Simulation summary

[r2SCAN+rVV10] a shorted capacitor of polar (Pca21) Hf0.5Zr0.5O2 (001) between N-ended TiN(111) electrodes, 8 cation planes thick, ordered alloy, rock-salt TiN strained to fit the film, abrupt single-domain model, polarization counted from cubic fluorite, with 1/2 H added for each outermost cation at its top interface, polarized toward the top interface, at the interface that the polarization points away from (remark: not checked against measurements; an electrode reconstructed): areal density of contacts from the film's Zr to the electrode's Ti = 5.0 per nm², shortest length of contacts from the film's Zr to the electrode's Ti = 3.29 Å, mean length of contacts from the film's Zr to the electrode's Ti = 3.63 Å